First-principles data

RhNbAs (Pnma) | PET-MAD-S 1.6 (machine-learned potential) | shear modulus (Hill average): 59.75 GPa | Young's modulus (Hill average): 163.3 GPa | highest zone-centre vibration of the computed cell: 286.3 cm⁻¹ | Poisson's ratio (Hill average): 0.367 | longitudinal speed of sound in a polycrystal: 5.397 km/s | transverse speed of sound in a polycrystal: 2.477 km/s
G-phase Al16Co7Ti6, Va_Co^{×} center (site 1 of 2), 29-atom supercell | HSE | density of states within about 0.4 eV of the Fermi level: 0.459 states/eV per atom
NbTlOF4 (C2), (100) facet, 9.3 Å thick | HSE | ionization energy: 8.8 eV
TaWMoSe6 (Cm), neutral Se vacancy (site 1 of 6), 27-atom cell | optPBE-vdW | density of states within about 0.4 eV of the Fermi level: 0.425 states/eV per atom